First-principles data

## tungsten cobalt silicide (WCoSi) (#38), uniaxially strained by +1.6% along [010], zero transverse strain
DFT-PBE results
mean distance to the nearest neighbour: 2.426 Å
shortest distance from Co to its first shell of neighbours: 2.261 Å
longest distance from Co to its first shell of neighbours: 2.818 Å

## ScIn2AlN4 (P4mm), +2.4% uniaxial strain along [110], other dimensions held
DFT-PBE results
mean distance to the nearest neighbour: 2.127 Å
shortest distance from Sc to its first shell of neighbours: 2.059 Å
longest distance from Sc to its first shell of neighbours: 2.413 Å

## In₂SbScSe₂Te₄, two-dimensional (2D) nanosheet, using the Bi₂ScSbSe₂Te₄ cell parameters
DFT-PBE results
mean distance to the nearest neighbour: 2.870 Å
height between the outermost atoms: 6.852 Å
mean distance from the In site to its first shell of neighbours: 2.881 Å

## CdGe₂I₆ (#164), shear strain of +0.75% between the [112̄0] and [11̄00] directions
rev-vdW-DF2 results
mean distance to the nearest neighbour: 3.013 Å
shortest distance from Cd to its first shell of neighbours: 3.003 Å
longest distance from Cd to its first shell of neighbours: 3.013 Å

## NbPS (#71), uniaxially strained by +1.5% along [100], zero transverse strain
DFT-PBEsol results
mean distance to the nearest neighbour: 2.456 Å
shortest distance from P to its first shell of neighbours: 2.231 Å
longest distance from P to its first shell of neighbours: 2.580 Å

## MoSeTe (#11), +1.6% biaxial strain in (001), no Poisson relaxation
PBE+D3(BJ) results
mean distance to the nearest neighbour: 2.614 Å
shortest distance from Mo to its first shell of neighbours: 2.504 Å
longest distance from Mo to its first shell of neighbours: 2.851 Å

## Ge₃O₈Si (#5), +2% biaxial strain in (001), no Poisson relaxation
DFT-r2SCAN results
mean distance to the nearest neighbour: 1.693 Å
shortest distance from Si to its first shell of neighbours: 1.622 Å
longest distance from Si to its first shell of neighbours: 1.622 Å

## titanium vanadium silicide (TiVSi₄) (#38), +2.4% biaxial strain in (010), no Poisson relaxation
DFT-PBEsol results
mean distance to the nearest neighbour: 2.501 Å
shortest distance from Si to its first shell of neighbours: 2.415 Å
longest distance from Si to its first shell of neighbours: 3.200 Å

## titanium molybdenum sulfide (TiMoS₅) (#6), using the HfMoS₅ cell parameters
DFT-PBE results
mean distance to the nearest neighbour: 2.254 Å
mean distance from the Ti site to its 6 nearest neighbours: 2.444 Å

## indium aluminum arsenide (In₂Al₅As₇) (#119), +3% biaxial strain in (110), no Poisson relaxation
DFT-PBEsol results
mean distance to the nearest neighbour: 2.539 Å
shortest distance from As to its first shell of neighbours: 2.514 Å
longest distance from As to its first shell of neighbours: 2.658 Å

## aluminum arsenide (AlAs), using the AlP cell parameters
DFT (LDA) results
mean distance to the nearest neighbour: 2.357 Å
mean distance from the As site to its 4 nearest neighbours: 2.357 Å

## BaCaSn2O6 (P4/mmm), on the lattice of BaPbSn2O6
DFT-PBE results
mean distance to the nearest neighbour: 2.234 Å
mean distance from the Ca site to its 12 nearest neighbours: 2.893 Å

## Y2Fe5Ni5 (Amm2), +3% biaxial strain in the (001) plane, other dimensions held
DFT-PBE results
mean distance to the nearest neighbour: 2.556 Å
shortest distance from Y to its first shell of neighbours: 2.824 Å
longest distance from Y to its first shell of neighbours: 3.292 Å

## BN₂Sb (#187), using the AlBN₂ cell parameters
rVV10 results
mean distance to the nearest neighbour: 1.662 Å
mean distance from the Sb site to its 3 nearest neighbours: 1.662 Å

## SSeZr (#74), using the SnSeS cell parameters
DFT-PBEsol results
mean distance to the nearest neighbour: 2.602 Å
mean distance from the Zr site to its 6 nearest neighbours: 2.625 Å

## NaH₂AlCO₅ (#74), uniaxially strained by +2% along [001], zero transverse strain
DFT-PBEsol results
mean distance to the nearest neighbour: 1.346 Å
shortest distance from Na to its first shell of neighbours: 2.408 Å
longest distance from Na to its first shell of neighbours: 2.464 Å

## Ni2NBr (P-4m2), on the lattice of Ni2NCl
DFT-PBEsol results
mean distance to the nearest neighbour: 1.942 Å
mean distance from the Br site to its 4 nearest neighbours: 2.359 Å

## calcium tin chloride (CaSnCl₄) (#129), using the CaGeCl₄ cell parameters
rev-vdW-DF2 results
mean distance to the nearest neighbour: 2.735 Å
mean distance from the Sn site to its 5 nearest neighbours: 2.686 Å

## Al₆S₂Se₃Te, two-dimensional (2D) nanosheet
DFT-PBEsol results
mean distance to the nearest neighbour: 2.413 Å
height between the outermost atoms: 4.997 Å
lattice constant a: 6.433 Å
mean distance from the Al site to its 4 nearest neighbours: 2.475 Å

## tungsten telluride (WTe₂), two-dimensional (2D) nanosheet, biaxially strained in plane by +2%
DFT-PBEsol results
mean distance to the nearest neighbour: 2.742 Å
height between the outermost atoms: 4.117 Å
shortest distance from W to its first shell of neighbours: 2.700 Å
longest distance from W to its first shell of neighbours: 2.873 Å

## Ti3Ag5 (P4/mmm), on the lattice of Ti3Pd5
DFT-PBEsol results
mean distance to the nearest neighbour: 2.699 Å
mean distance from the Ag site to its first shell of neighbours: 2.801 Å

## lithium nickel iodide (LiNiI₄), two-dimensional (2D) nanosheet
DFT (LDA) results
mean distance to the nearest neighbour: 2.628 Å
height between the outermost atoms: 3.145 Å
lattice constant a: 3.801 Å
lattice constant b: 6.666 Å
mean distance from the Ni site to its 6 nearest neighbours: 2.618 Å

## copper cobalt chromium oxide (CuCo₂CrO₄) (#12), +1% biaxial strain in (001), no Poisson relaxation
DFT-PBEsol results
mean distance to the nearest neighbour: 1.899 Å
shortest distance from Cr to its first shell of neighbours: 1.899 Å
longest distance from Cr to its first shell of neighbours: 1.899 Å

## In6SSe2Te6, sheet, on the lattice of Sb6SSe2Te6
DFT-PBE results
mean distance to the nearest neighbour: 2.843 Å
height between the outermost atoms: 6.841 Å
mean distance from the In site to its 6 nearest neighbours: 2.981 Å

## Mn2AuAl (Pmmm), +1.5% biaxial strain in the (001) plane, other dimensions held
DFT-PBEsol results
mean distance to the nearest neighbour: 2.652 Å
shortest distance from Au to its first shell of neighbours: 2.711 Å
longest distance from Au to its first shell of neighbours: 2.844 Å

## titanium gallium antimonide (TiGaSb) (#43), shear strain of +1.5% between the [001] and [010] directions
DFT-PBEsol results
mean distance to the nearest neighbour: 2.728 Å
shortest distance from Ti to its first shell of neighbours: 2.716 Å
longest distance from Ti to its first shell of neighbours: 3.491 Å

## hafnium zirconium selenide (Hf₃ZrSe₈), two-dimensional (2D) nanosheet, uniaxial Δa/a_0 = +3%, with a the shortest lattice vector
DFT-PBE results
mean distance to the nearest neighbour: 2.684 Å
height between the outermost atoms: 3.115 Å
shortest distance from Se to its first shell of neighbours: 2.680 Å
longest distance from Se to its first shell of neighbours: 2.723 Å
transverse strain in the plane: -0.605 %

## Al₃As₆BGa₂ (#156), shear strain of +1.5% between the [112̄0] and [11̄00] directions
DFT-PBE results
mean distance to the nearest neighbour: 2.384 Å
shortest distance from Al to its first shell of neighbours: 2.443 Å
longest distance from Al to its first shell of neighbours: 2.503 Å

## magnesium zinc selenide (MgZnSe₂) (#123), shear strain of +6.75% between the [110] and [001] directions
DFT-PBE results
mean distance to the nearest neighbour: 2.721 Å
shortest distance from Zn to its first shell of neighbours: 2.721 Å
longest distance from Zn to its first shell of neighbours: 2.725 Å

## SnSi2 (P3m1), on the lattice of GeSi2
DFT-PBEsol results
mean distance to the nearest neighbour: 2.345 Å
mean distance from the Sn site to its 4 nearest neighbours: 2.432 Å

## AsGa₂P₂Sc (#187), using the ScIn₂P₂As cell parameters
PBE+D3(BJ) results
mean distance to the nearest neighbour: 2.565 Å
mean distance from the Ga site to its 4 nearest neighbours: 2.581 Å

## TiB (Pnma), +2.25% shear strain between [100] and [001]
DFT-PBE results
mean distance to the nearest neighbour: 2.079 Å
shortest distance from B to its first shell of neighbours: 1.810 Å
longest distance from B to its first shell of neighbours: 1.812 Å